{"compound": "WMoS2Se2", "space_group": "P-6m2", "system": "point defect Se_S (q = 0), 24-atom cell, from the pure elements", "method": "PET-OMAD-S (machine-learned potential)", "remark": "doubtful: it includes the strain energy of another functional's geometry", "formation energy E_f [eV]": 0.46}
{"compound": "HfSnS4", "space_group": "P3m1", "system": "point defect P_S (site 3 of 4), 6.25% P", "method": "PBEsol0", "calculated widest band gap in the vicinity of the Fermi level [eV]": 0.971, "calculated E_gap (HOMO-LUMO) [eV]": 0.000, "total magnetization of the cell [Bohr magnetons]": 1, "highest spin magnetic moment among all atomic sites [Bohr magnetons]": 0.252}